DFT results

At the DFT-PBEsol level, cobalt aluminide [P2₁3] shows an electronic density of states near the Fermi level (within about 0.2 eV) of 0.771 states/eV per atom.

At the DFT-PBE level, Mn₂CoFe [F4̄3m] (+2% biaxial strain in the (111) plane) shows an electronic density of states near the Fermi level (within about 0.2 eV) of 0.997 states/eV per atom, an average Fermi velocity of 1.713 10⁵ m/s, a spin polarization around the Fermi energy of 69.19 %, a maximum site-projected spin moment of 2.650 μB, an energy relative to the unstrained structure of 11.06 meV/atom and a half-trace of the in-plane stress tensor (compression negative) of 7.576 GPa.